gas-phase dissociation Ir(allyl)(CO)2 → Ir(allyl)(CO) + CO by ωB97M-V//ωB97X-D3(BJ) (remark: not checked against measurements) => bond dissociation energy at 0 K 2.44 eV
removal of one hydrogen atom from an isolated ZrHF2 molecule to leave ZrF2 by ωB97M-V//ωB97X-D3(BJ) (remark: not checked against measurements; a ground state's spin is unsure) => bond dissociation energy at 0 K 3.27 eV
gas-phase dissociation Sc(MeCp) → Sc + MeCp by PBE0-D3(BJ)//ωB97X-D3(BJ) (remark: not checked against measurements) => bond dissociation energy at 0 K 3.67 eV
removal of one bromine atom from an isolated POBr2 molecule to leave POBr by CCSD(T)//ωB97X-D3(BJ) (remark: not checked against measurements) => bond dissociation energy at 0 K 0.97 eV
removal of one hydrogen atom from an isolated IrH(CO)2 molecule to leave Ir(CO)2 by B2GP-PLYP-D3(BJ)//ωB97X-D3(BJ) (remark: not checked against measurements; includes a large, rough spin-orbit shift) => bond dissociation energy at 0 K 2.76 eV
NbO(OH) → NbO + OH (gas phase) by r2SCAN-D4//ωB97X-D3(BJ) (remark: not checked against measurements) => bond dissociation energy at 0 K 4.64 eV
removal of one oxygen atom from an isolated WOF4(AsH3) molecule to leave WF4(AsH3) by r2SCAN-D4//ωB97X-D3(BJ) (remark: not checked against measurements) => bond dissociation energy at 0 K 7.51 eV
gas-phase dissociation EtCHO → CH2CH2CHO + H, parent molecule: propanal by CCSD(T)//ωB97X-D3(BJ) (remark: not checked against measurements) => bond dissociation energy at 0 K 4.31 eV
removal of one iodine atom from an isolated SnClI2 molecule to leave SnClI by r2SCAN-D4//ωB97X-D3(BJ) (remark: not checked against measurements) => bond dissociation energy at 0 K 1.08 eV
removal of one fluorine atom from an isolated Ta(SiH3)F4 molecule to leave Ta(SiH3)F3 by PBE0-D3(BJ)//ωB97X-D3(BJ) (remark: not checked against measurements) => bond dissociation energy at 0 K 5.86 eV
the gas-phase dissociation SiCl2I → SiCl2 + I by CCSD(T)//ωB97X-D3(BJ) (remark: not checked against measurements) => bond dissociation energy at 0 K 1.30 eV
gas-phase dissociation AlF3(NHMe2) → AlF3 + HNMe2 by CCSD(T)//ωB97X-D3(BJ) (remark: not checked against measurements) => bond dissociation energy at 0 K 1.94 eV
the gas-phase dissociation BH2(NMe3) → BH2 + NMe3 by B2GP-PLYP-D3(BJ)//ωB97X-D3(BJ) (remark: not checked against measurements) => bond dissociation energy at 0 K 1.62 eV
the gas-phase dissociation SnF2Br → SnFBr + F by ωB97M-V//ωB97X-D3(BJ) (remark: not checked against measurements) => bond dissociation energy at 0 K 2.83 eV
gas-phase dissociation Co(CO)(NO)(SMe2) → Co(NO)(SMe2) + CO by ωB97M-V//ωB97X-D3(BJ) (remark: not checked against measurements; far from the other functionals; spin-contaminated) => bond dissociation energy at 0 K 1.29 eV
removal of one iodine atom from an isolated SnClI molecule to leave SnCl by PBE0-D3(BJ)//ωB97X-D3(BJ) (remark: not checked against measurements) => bond dissociation energy at 0 K 2.76 eV
gas-phase dissociation AlMe3(C2H4) → AlMe2(C2H4) + CH3 by r2SCAN-D4//ωB97X-D3(BJ) (remark: not checked against measurements) => bond dissociation energy at 0 K 2.32 eV
Mo(CO)3(NH3) → Mo(CO)2(NH3) + CO (gas phase) by B2GP-PLYP-D3(BJ)//ωB97X-D3(BJ) (remark: not checked against measurements; a ground state's spin is unsure) => bond dissociation energy at 0 K 2.69 eV
gas-phase dissociation triaz → CH3CHNNNCH(CH3)2 + CH3, parent molecule: the neutral radical of the 1,3-diisopropyltriazenido ligand by PBE0-D3(BJ)//ωB97X-D3(BJ) (remark: not checked against measurements) => bond dissociation energy at 0 K 1.39 eV
removal of one hydrogen atom from an isolated IrH2Cl2 molecule to leave IrHCl2 by CCSD(T)//ωB97X-D3(BJ) (remark: not checked against measurements) => bond dissociation energy at 0 K 2.73 eV
gas-phase dissociation Mo(NtBu)Me → MoMe + NtBu by ωB97M-V//ωB97X-D3(BJ) (remark: not checked against measurements) => bond dissociation energy at 0 K 4.12 eV
the gas-phase dissociation RuF3(NH2) → RuF3 + NH2 by ωB97M-V//ωB97X-D3(BJ) (remark: not checked against measurements; a ground state's spin is unsure) => bond dissociation energy at 0 K 2.28 eV
the gas-phase dissociation RuMe3 → RuMe2 + CH3 by PBE0-D3(BJ)//ωB97X-D3(BJ) (remark: not checked against measurements) => bond dissociation energy at 0 K 2.41 eV
the gas-phase dissociation CoBr2 → CoBr + Br by ωB97M-V//ωB97X-D3(BJ) (remark: not checked against measurements) => bond dissociation energy at 0 K 3.44 eV
C2F5 → CF3 + CF2 (gas phase), parent molecule: pentafluoroethyl radical by PBE0-D3(BJ)//ωB97X-D3(BJ) (remark: not checked against measurements) => bond dissociation energy at 0 K 2.58 eV
the gas-phase dissociation NCO → CO + N, parent molecule: the neutral radical of the isocyanato ligand by B2GP-PLYP-D3(BJ)//ωB97X-D3(BJ) (remark: not checked against measurements) => bond dissociation energy at 0 K 2.42 eV
gas-phase dissociation ZnCl(hfac) → Zn(hfac) + Cl, hfac: hexafluoroacetylacetonato by r2SCAN-D4//ωB97X-D3(BJ) (remark: not checked against measurements) => bond dissociation energy at 0 K 4.41 eV
the gas-phase dissociation HfH(NMe2)3 → HfH(NMe2)2 + NMe2 by PBE0-D3(BJ)//ωB97X-D3(BJ) (remark: not checked against measurements) => bond dissociation energy at 0 K 4.12 eV
gas-phase dissociation GeMeI → GeI + CH3 by B2GP-PLYP-D3(BJ)//ωB97X-D3(BJ) (remark: not checked against measurements) => bond dissociation energy at 0 K 2.58 eV
gas-phase dissociation SiCl(OEt) → SiCl + OEt by B2GP-PLYP-D3(BJ)//ωB97X-D3(BJ) (remark: not checked against measurements; a structure keeps a stray imaginary mode) => bond dissociation energy at 0 K 4.81 eV
gas-phase dissociation TeMeBr → TeMe + Br by ωB97M-V//ωB97X-D3(BJ) (remark: not checked against measurements) => bond dissociation energy at 0 K 2.05 eV
removal of one fluorine atom from an isolated CF3OCHF2 molecule to leave CHF2OCF2, parent molecule: difluoromethyl trifluoromethyl ether by ωB97M-V//ωB97X-D3(BJ) (remark: not checked against measurements) => bond dissociation energy at 0 K 5.49 eV